tetragonal Hf₄NiSi in I422, No. 97 by DFT-PBEsol -> elastic constant C33 148.3 GPa, elastic constant C44 59.07 GPa, Drude plasma energy (mean over directions) 3.050 eV, Drude plasma energy (in the basal plane) 2.844 eV, Drude plasma energy (along c) 3.426 eV, resistivity times mean free path, ρλ (mean over directions) 14.59 10⁻¹⁶ Ω m²
Mg2Os2P in P4/mbm by DFT-PBEsol -> elastic constant C33 206.0 GPa, elastic constant C44 41.90 GPa, Poisson's ratio (Hill average) 0.326, longitudinal speed of sound in a polycrystal 5.005 km/s, transverse speed of sound in a polycrystal 2.546 km/s, elastic Debye temperature 337.4 K
tetragonal Ag₄SnSb in P4mm, No. 99 by DFT-PBEsol -> elastic constant C33 147.1 GPa, elastic constant C44 5.82 GPa, Drude plasma energy (mean over directions) 6.003 eV, Drude plasma energy (in the basal plane) 6.436 eV, Drude plasma energy (along c) 5.025 eV, resistivity times mean free path, ρλ (mean over directions) 13.82 10⁻¹⁶ Ω m²
trigonal Sn₅Si₂C in P3m1, No. 156 by DFT-HSE06 -> elastic constant C33 145.1 GPa, elastic constant C44 30.32 GPa, Poisson's ratio (Hill average) 0.272, longitudinal speed of sound in a polycrystal 4.444 km/s, transverse speed of sound in a polycrystal 2.487 km/s, elastic Debye temperature 278.3 K
tetragonal InGaBi₂ in I-42d, No. 122 by DFT-PBEsol -> elastic constant C33 53.08 GPa, elastic constant C44 22.38 GPa, Poisson's ratio (Hill average) 0.308, longitudinal speed of sound in a polycrystal 2.917 km/s, transverse speed of sound in a polycrystal 1.536 km/s, elastic Debye temperature 156.8 K
Ru3IrNi2 in P3m1 by DFT-PBEsol -> elastic constant C33 511.9 GPa, elastic constant C44 110.8 GPa, Poisson's ratio (Hill average) 0.304, longitudinal speed of sound in a polycrystal 6.028 km/s, transverse speed of sound in a polycrystal 3.201 km/s, elastic Debye temperature 457.1 K
Sc2MoB6 in P6/mmm by DFT-PBEsol -> elastic constant C33 401.2 GPa, elastic constant C44 245.8 GPa, Poisson's ratio (Hill average) 0.134, longitudinal speed of sound in a polycrystal 10.48 km/s, transverse speed of sound in a polycrystal 6.814 km/s, elastic Debye temperature 1064 K
tetragonal Y₃PdAg₂ in P4/mmm, No. 123 by DFT-HSE06 -> elastic constant C33 92.45 GPa, elastic constant C44 26.53 GPa, Poisson's ratio (Hill average) 0.355, longitudinal speed of sound in a polycrystal 3.850 km/s, transverse speed of sound in a polycrystal 1.824 km/s, elastic Debye temperature 213.8 K